[PBEsol (partly with r2SCAN force constants) + T-matrix and Boltzmann transport] 4H-silicon carbide, Zn_i, 4H, q = +2, n_def = 1×10²⁰ cm⁻³, without phonon-carrier scattering, isotropic average (remark: the same calculation in r2SCAN missed its lab check on dopants that give free carriers; the defect's scattering is probably a little low): lattice thermal conductivity κ_L at room temperature with the defect modeled as a massless force-constant perturbation = 271 W/(m·K)